DFT results

Crystal & Functional & Remark & log₁₀ of the forward rate constant k$_f$ (s⁻¹) at 200 °C & log₁₀ of the forward rate constant k$_f$ (s⁻¹) at 300 °C & log₁₀ of the forward rate constant k$_f$ (s⁻¹) at 400 °C & log10 of the reverse rate constant in s⁻¹ at 300 °C, per site at unit coverages \\
\hline
CH$_2$N* → CH$_2$* + N* on C49 TiSi$_2$(021) (Si-terminated, a < c < b setting) & harmonic transition-state theory on rev-vdW-DF2 & this method missed its lab check on barriers & 4.4 & 5.9 & 7.0 & 0.2 \\